First-principles data

Ag2CdSiS3Se (space group Cm) | DFT-r2SCAN (remark: without LO-TO splitting) | highest Γ-point phonon frequency: 499 cm-1
TiIr7 (space group Fm-3m, #225), -2% biaxial strain in the (001) plane | DFT-PBEsol | mean atomic volume: 13.7 Å^3/atom
La2AuCu (space group P4/mmm, #123) | DFT-r2SCAN | mass density: 8.743 g/cc | mean distance to the closest neighbouring atom: 3.195 angstrom | a-axis lattice constant: 3.716 angstrom | c: 7.406 angstrom | ⟨d⟩ from the Au site to its 14 NNs: 3.449 angstrom
CsCuTe (space group P-6m2, #187) | DFT-PBEsol | incompressibility: 32 GPa